1. YTa2N4 (Cmcm): PBEsol square-wire resistivity ρ (w = 8 nm, T = 300 K) 76.5 μΩ-cm
2. Zr2PS2 (R-3m): PBEsol square-wire resistivity ρ (w = 8 nm, T = 300 K) 59.4 μΩ-cm
3. Ti3SiN2 (P63/mmc): PBEsol square-wire resistivity ρ (w = 8 nm, T = 300 K) 58.4 μΩ-cm
4. trigonal ordered Hf$_{0.25}$Zr$_{0.75}$N (#164): PBEsol square-wire resistivity ρ (w = 8 nm, T = 300 K) 28.4 μΩ-cm
5. monoclinic Lu$_{6}$Te$_{2}$S (#14): PBEsol square-wire resistivity ρ (w = 8 nm, T = 300 K) 230.3 μΩ-cm
6. tetragonal YB$_{2}$C$_{2}$ (#127): PBEsol square-wire resistivity ρ (w = 8 nm, T = 300 K) 31.2 μΩ-cm
7. tetragonal Tb$_{2}$PtAl$_{4}$Si$_{2}$ (#139): PBEsol square-wire resistivity ρ (w = 8 nm, T = 300 K) 31.6 μΩ-cm
8. BaAg4Al6 (P-6m2): PBEsol square-wire resistivity ρ (w = 8 nm, T = 300 K) 23.0 μΩ-cm